Computed values

revPBE gives a freestanding sheet of ZrPtS2Se2 (uniaxially strained in-plane by +3%, normal to a shortest lattice vector) an effective mass of electrons of 0.44 m_e.

DFT (PBE) predicts that lutetium aluminum niobium oxide (LuAlNb2O8) in #8 has an effective mass of electrons of 1.28 m_e.

DFT (PBEsol) gives ordered CsSnCl1.5Br1.5 in #99 an effective mass of electrons of 0.41 m_e.

DFT (PBE) predicts that BiFe2AlO6 in R3 (-1.6% biaxial strain in the (0001) plane) has an effective mass of electrons of 1.75 m_e.

DFT (PBEsol) gives HfGe2Si3N8 in C2 an effective mass of electrons of 0.44 m_e.

DFT (r2SCAN) gives potassium lanthanum titanium oxide (KLaTi2O6) in #25 (with the lattice vectors of KLaHf2O6) an effective mass of electrons of 1.36 m_e.

DFT (r2SCAN) predicts that gallium aluminum phosphide (Ga5AlP6) in #21 (+1.2% (001) biaxial strain) has an effective mass of electrons of 0.31 m_e.

DFT (PBEsol) gives sodium lanthanum hafnium oxide (NaLaHf2O6) in #123 (remark: doubtful) an effective mass of electrons of 1.07 m_e.